DFT results

Within HSE06 ΔSCF on r2SCAN geometries, an O atom (of a hydroxyl; neighbours Zn at 1.97 Å (which has 4 O), Zn at 2.15 Å (5 O), Ga at 2.18 Å (6 O); H at 0.983 Å; 0.98 Å from the defect) at interstitial H (charge -1; as a hydroxyl; nearest metals Zn at 2.5 Å, Ga at 2.6 Å, Ga at 2.6 Å, Zn at 2.7 Å and In at 3.0 Å) in InGaZnO4 (amorphous) (remark: a learned potential made the glass; it may ionize in a larger cell; metals trap two of the electrons, and in HSE06 such forms are almost never as stable as charge +1; includes a lasting rearrangement of the glass; without the cell's charged background, about 0.2 eV higher per unit of positive charge) is found to have a ΔE_B(O 1s) with respect to the pristine-film O average of 0.86 eV.

One H2 molecule in borophosphosilicate glass with three B and two P to 14 Si (modelled as Si28B6P4O75) (at one cell's lowest site, centred 3.06 Å from the nearest atom of the undisturbed glass, closest contact H to O 2.73 Å) was studied in rev-vdW-DF2 on r2SCAN+rVV10 geometries (remark: not checked against measurements; the glass is a bond-switching model), where its E_sol (vs. free gas, < 0 if bound) equals -0.16 eV.

pyridine adsorbed on bare NiAl(110) (adsorbed as the whole molecule, 1.08 per square nanometre) was studied in r2SCAN+rVV10, where its total Bader charge summed over the adsorbate atoms, net of nuclear charge equals -0.10 e and its ΔΦ_ads equals -1.76 eV.

the first transition state in the aqueous oxidation of the Ge-Si bond of Ge(SiH3)(OH)2-SiH3 (a cluster model of SiGe) by HOCl (3 further explicit waters, etchant at 1 mol/L, multistep oxidation; at this point: Si-O forms and 2 H transfers) was studied in ωB97M-V/SMD//B3LYP-D4, where its Wiberg index of the scissile Ge–Si bond to the leaving group equals 0.94, its intrinsic atomic orbital partial charge on the central germanium atom equals 0.83 e and its leaving Si atom charge (IAO) equals 0.47 e.

gaseous LaFCl2⁻ (doublet, anion of: dichlorofluorolanthanum) was studied in ωB97X-D3(BJ), where its ZPE equals 0.079 eV.

the reaction AlH(N(CH3)3)* → AlH* + N(CH3)3* on Al-terminated θ-CuAl2(001) was studied in optB88-vdW//rev-vdW-DF2 (remark: the same calculation in rev-vdW-DF2 missed its lab check), where its energy barrier for the surface reaction from the adsorbed initial state equals 0.52 eV.

the electron-impact fragmentation of GeF2Br2 gas into the cation GeFBr2⁺ and the atomic anion F⁻ was studied in PBE0-D3(BJ)//ωB97X-D3(BJ) (remark: not checked against measurements), where its thermodynamic threshold energy at 0 K equals 10.24 eV.

the gas-phase ion-pair formation e⁻ + AlH(NH2)2 → Al(NH2)2⁺ + H⁻ + e⁻ was studied in B2GP-PLYP-D3(BJ)//ωB97X-D3(BJ) (remark: not checked against measurements), where its thermodynamic threshold energy at 0 K equals 9.74 eV.

Sc3TlC (Pm-3m) (r2SCAN structure) was studied in r2SCAN + spin-orbit coupling + Boltzmann transport with a constant mean free path (remark: the same calculation in r2SCAN missed its lab check; its Fermi surface is small, so slight doping could change this greatly), where its n_H(295 K) from the magnitude of the mean Hall coefficient equals 0.0509 ×10²² cm⁻³ and its μ_H(295 K) per nm of mean free path equals 2.84 cm2/V·s.

Within scalar-relativistic ωB97M-V, an isolated pair of neutral Rb and Sr atoms (lowest electronic state found, relative to the separate atoms) (remark: not checked against measurements) is found to have an E_int at R = 0.7 Å of 707.9 eV, an E_int at R = 0.8 Å of 449.8 eV, an E_int at R = 0.9 Å of 299.7 eV, an E_int at R = 1 Å of 204.8 eV, an E_int at R = 1.1 Å of 142.9 eV and an E_int at R = 1.2 Å of 101.2 eV.

Bis(ethylcyclopentadienyl)ruthenium adsorbed on a full inhibitor layer of 3-hexyne (bound by hexyne → C6H9* + ½ H2; 3.4 per nm²), less one molecule per cell, on clean Co(0001) (in-plane cell area 1.47 nm², pressure of the gas 10 Pa) was studied in transition-state theory on r2SCAN+rVV10 (remark: not checked against measurements; with estimated vibrations), where its log10 of the equilibrium fractional coverage of the molecular (non-dissociated) precursor state at 250 °C, ignoring its reactions equals -7.3.

Within ωB97X-D3(BJ), the gas-phase reaction HfI4 + Si(NH2)3 → HfI3 + SiI(NH2)3 (second reactant: a molecular model of a K centre, which is a threefold Si with an unpaired electron; surface modeled: silicon nitride) is found to have a Hf Hirshfeld charge (first product) of 0.37 e.

The F–F complex (F_O–F_O) in corundum (Al2O3) (charge 0, atom: Al with 4 O at 1.86 to 2.06 Å and 1 F at 2.41 Å, 2.4 Å from the defect) was studied in HSE06 ΔSCF on r2SCAN geometries (remark: such values missed their lab check, which had only other elements), where its ΔE_B(Al 2p) relative to the perfect crystal equals -1.58 eV.

HfCl4 adsorbed on a full inhibitor layer of acetic acid (bound by AcOH + NH2* → C2H3O2* + NH3; 4.3 per nm²), less one molecule per cell, on NH2/NH-terminated amorphous Si3N4 (4.3 NH2/nm², 4.3 NH/nm²) (in-plane cell area 1.16 nm², pressure of the gas 10 Pa) was studied in transition-state theory on HSE06-D3(BJ)//r2SCAN+rVV10 (remark: not checked against measurements; one patch of a glass that a learned potential made; the slab has a lower form; with estimated vibrations), where its log10 of the equilibrium fractional coverage of the molecular (non-dissociated) precursor state at 250 °C, ignoring its reactions equals 0.0.

The band of the bend of NH bonded to N and two Ru (the higher in wavenumber of 2 such; one mode per cell) at the reacting site after the step N2H4 → NHNH2* + H* (N2H4 dissociates at a bond to H) on clean Ru(0001) (1.0 nm² surface cell) was studied in rev-vdW-DF2 (remark: not checked against measurements; the product may have lower forms), where its IR band intensity per simulation cell (electric field along the surface normal) equals 0.0 km/mol.

Within RPBE//rev-vdW-DF2, atomic H adsorbed on Rh(111) precovered with 23.5 B per nm² (1.57 nm² cell) (remark: the same calculation in rev-vdW-DF2 missed its lab check on clean surfaces; the layer has a lower arrangement that the search missed; the search may have missed a lower arrangement of the layer; the clean surface's cell may differ in width) is found to have a change in adsorption energy relative to the clean surface (positive = weaker binding) of -0.34 eV.

the aqueous oxidation of the Si-H bond of Si(OH)2F-H by peracetic acid (3 further explicit waters, etchant at 1 mol/L, an alternative to the lowest path found, multistep oxidation) was studied in ωB97M-V/SMD//B3LYP-D4 (remark: this method missed its lab check; probably too high, as this functional overestimates saddles with a long O-O bond), where its Gibbs energy of activation at 25 °C taken as the largest increase from the reactants or any preceding minimum equals 104.4 kJ mol⁻¹.

Within r2SCAN meta-GGA, the vacancy–vacancy complex (V_O–V_O) in zircon-type HfSiO4 (minimum-energy configuration at every charge state) (remark: not checked against measurements) is found to have a relaxation volume of the defect with charge +2, electron chemical potential at the VBM of -0.1 Å3, a relaxation volume for q = +2, E_F at the CBM of 7.8 Å3, a dΔE_f/dε for (001) in-plane biaxial strain (positive in tension), q = +2, ε_F = 0 at the VBM of -59 meV/%, a dE_f/dε for uniaxial stress ∥ [100] (ε > 0 in tension, q = +2, E_F = E_VBM, min. over orientations) of -88 meV/% and a formation energy change per unit tensile strain under [100] uniaxial stress, highest value over orientations, q = +2, E_F at the valence band maximum of 31 meV/%.

An O atom (bonded to 4 Zn; 3.79 Å from the defect) at interstitial H (charge +1; as a hydroxyl; nearest metals Zn at 2.5 Å, Zn at 2.5 Å, Zn at 2.5 Å, Zn at 2.6 Å and Zn at 2.7 Å) in amorphous In-Zn-O with In:Zn = 1:5 was studied in r2SCAN meta-GGA (remark: such values missed their lab check; a learned potential made the glass), where its nuclear quadrupole coupling constant C_Q of ¹⁷O equals 2.17 MHz and its asymmetry parameter of the nuclear quadrupole interaction equals 0.70.

Within optB86b-vdW on r2SCAN geometries, a substitutional Na impurity at the Ni site in NiSi (Pnma) (remark: not checked against measurements) is found to have an E_sol(Na), μ_Na = E_bulk(Na), μ_Ni = E_bulk(Ni) of 4.09 eV.

the gas-phase reaction Al(NMe2)2(OH) → Al(NMe2)2 + OH was studied in PBE0-D3(BJ), where its length of the Al-O bond to the dissociating ligand before dissociation equals 1.701 angstrom, its total WMBO to the leaving ligand equals 0.79, its relaxed force constant of the breaking bond equals 385 N/m, its sum of Bader atomic charges over the leaving ligand in the reactant equals -0.85 e and its electronic dissociation energy with fragments kept at their geometries in the reactant equals 529 kJ mol⁻¹.

Within transition-state theory on ωB97M-V//r2SCAN+rVV10, the reaction O-H* + Hf(NMe2)4 → O-Hf(NMe2)3* + HNMe2 (with further changes of bonds; Hf(NMe2)4 = tetrakis(dimethylamido)hafnium) on a-Si2N2O with NH2, OH and NH surface densities of 1.7, 3.4 and 3.4 nm⁻² (in-plane cell area 1.18 nm², pressure of the gas 10 Pa) (remark: r2SCAN+rVV10 missed its lab check on sticking probabilities; crowded by its periodic images; its edge-sharing tetrahedra may be unusually reactive; one patch of a glass that a learned potential made; other bonds change too; the adsorbed molecule has a nearly broken bond; the slab has a lower form; with estimated vibrations) is found to have a log₁₀ of the net reaction rate per surface site (s⁻¹) at 150 °C, side reactions ignored of 4.1, a log₁₀ of the net reaction rate per surface site (s⁻¹) at 250 °C, side reactions ignored of 4.0, a log₁₀ of the net reaction rate per surface site (s⁻¹) at 350 °C, side reactions ignored of 2.7 and a log₁₀ of the net reaction rate per surface site (s⁻¹) at 450 °C, side reactions ignored of 1.1.

The reaction ZnCl* + F* + HCl(g) → ZnCl2* + HF(g) at a top Zn atom (originally bonded to 5 F) on (110) facet of ZnF2 (1.65 nm² supercell) was studied in r2SCAN+rVV10 (remark: not checked against measurements; a state may be metastable), where its ligand-uptake reaction energy equals -0.30 eV.

Within LAK on r2SCAN geometries, In2O3 (Ia-3) with H on 2.08% of the O sites (9.5×10²⁰ cm⁻³) (periodic array of neutral dopants, at the undoped r2SCAN lattice, no spin-orbit coupling) (remark: the same calculation in HSE06 missed its lab check) is found to have a calculated energy gap change due to doping, between the band edges of host character of 0.223 eV.